| Crystal | Space group | System | Theory | Result |
|---|---|---|---|---|
| ordered Hg₀.₂₅Zn₂.₇₅GaS₄Cl | P4̄ | (001)-oriented surface | DD-RSH-CAM, as a correction to r2SCAN+rVV10 | ionisation energy by DD-RSH-CAM 9.27 eV; electron affinity by DD-RSH-CAM 5.82 eV |
| ThCr2Si2-type SrCo₂Si₂ | I4/mmm | - | GGA-PBEsol | formation energy -0.58 eV/atom |
| scandium hafnium nitride Sc₂Hf₃N₆ | C2/m | - | r²SCAN | calculated least direct gap 1.29 eV |
| lanthanum chromium thorium nitride La₁₁Cr₄ThN₂₀ | P422 | - | r²SCAN | volume 14.7 Å³/atom |